Simulation summary

[PBEsol on r²SCAN geometries] RuSi (space group Pm-3m), solute Mn atoms, rich limits set by the pure elements or spontaneous vacancies, ignoring other compounds (remark: the same calculation in r2SCAN missed its lab check; this route is in doubt): equilibrium activation energy for diffusion by the Ru vacancy mechanism, relative to its most stable site (Ru-rich limit) = 5.88 eV, Si-rich equilibrium activation enthalpy of diffusion via V_Ru, with its most stable site as the zero of energy = 4.96 eV